Computed values

Compound & Space group & Case & Method & Remark & Result & lab value \\
\hline
HfTi$_3$Si$_4$ (hafnium titanium silicide) & Pm & Pm order with 30% unlike pairs & r2SCAN & - & calculated band gap 0.00 eV & - \\
ZrHfO$_4$ (zirconium hafnium oxide) & P2/c & - & PET-MAD-S 1.6 (machine-learned potential) & - & lowest zone-centre optic mode frequency (negative when imaginary) 110.1 cm⁻¹ & - \\
MgCd$_2$O$_3$ (magnesium cadmium oxide) & P$\bar{3}$m1 & -2% biaxial strain in the (0001) plane & PBE & without LO-TO splitting & maximum zone-center phonon frequency (no LO-TO splitting) 497 cm⁻¹ & - \\
La3Sn4 & Cmcm & -2.25% uniaxial strain along [010], other dimensions held & PBE & - & average distance from each atom to its closest neighbor 3.128 Å; minimum distance from La to its nearest neighbors 3.181 Å; longest center-to-vertex distance in the La coordination polyhedron 3.526 Å & - \\
half-Heusler TiNiSi & - & -0.8% uniaxial strain along [111] & GW (G0W0@PBE) & - & calculated band gap 1.06 eV & - \\
Pb$_3$TiO$_5$ (lead titanium oxide) & I4/mcm & - & SevenNet-l3i5 (machine-learned potential) & - & volume per atom 16.3 Å³/atom & - \\
Ba2ZrSnO6 & P4/mmm & +1% uniaxial strain along [100] & SevenNet-l3i5+D3(BJ) (machine-learned potential) & - & elastic strain energy 1.140 meV/atom; uniaxial tensile stress (negative in compression) 2.428 GPa & - \\
Ca-V-In compound CaVIn$_9$ & P6$_3$/mmc & - & PBE & - & maximum atom-resolved spin moment 2.130 μB & - \\
BiSbS$_3$ & - & free-standing 2D crystal & PBEsol & - & calculated direct gap E$_g$,dir 0.897 eV & - \\
pyrophanite (MnTiO$_3$) & - & -4.5% biaxial strain in the (0001) plane & r2SCAN & - & unit cell dimension a 4.893 Å; unit-cell parameter c 14.82 Å; crystallographic density D$_x$ 4.892 g/cm^3; average distance from each atom to its closest neighbor 1.895 Å; minimum distance from O to its nearest neighbors 1.857 Å; longest center-to-vertex distance in the O coordination polyhedron 2.199 Å & unstrained MnTiO3 (pyrophanite, R-3): density 4.58 g/cm³ (calculated from lattice constants, X-ray cell); unstrained MnTiO3 (pyrophanite, ilmenite type, R-3): a = 5.155, c = 14.18 Å (298 K, X-ray diffraction) \\
Cd$_2$AsCl & R$\bar{3}$m & at 2 GPa & PBE & - & average DOS within approximately ±0.2 eV of the Fermi level 0.204 states/eV per atom; mean magnitude of the group velocity on the Fermi surface 5.840 10⁵ m/s & - \\
YSc$_4$N$_5$ (yttrium scandium nitride) & C2/m & -4.5% biaxial strain in the (010) plane & PBE & - & longest center-to-vertex distance in the Y coordination polyhedron 2.334 Å; strain along the (010) plane normal 2.460 % & - \\